DFT-r2SCAN run on triclinic Hf₄MnO₁₄Rb₃Rh₂ in P-1 finished: mean surface energy of the equilibrium morphology = 0.65 J m-2, Wulff area ratio A_{hkl}/A_total for the dominant form = 52 %, Wulff shape flatness = 2.31, formation energy of a 5-nanometer particle = -2.485 eV per atom